DFT results

We ran DFT-PBEsol on WMoGeSi3 in Amm2 and found that its V/N is 13.7 Å³ per atom.
We ran DFT-PBEsol on Cs₂GeCS in P-6m2 and found that its V/N is 26.4 Å³ per atom.